Calculated properties

* MgHg4STeSe3 (Pm): DFT (PBEsol) energy of mixing from MgHg4SSe4 and MgHg4STe4 in the R3m structure 11.11 meV/atom